Ni substituting for Co in ThCr2Si2-type LaCo2P2 (space group I4/mmm) (10% Ni) was studied in GGA-PBEsol, where its a equals 3.743 angstrom, its unit cell dimension c equals 11.00 angstrom, its average nearest-neighbor distance at the 4-coordinate dopant site equals 2.228 angstrom and its change in average atomic volume equals 0.207 %.

Within HSE, Al-site Sn (Sn(Al)) in orthorhombic CuAlSTe (space group I2_12_12_1) (1 of 8 replaced) is found to have a theoretical energy separation between the highest filled and lowest empty states of 0.000 eV.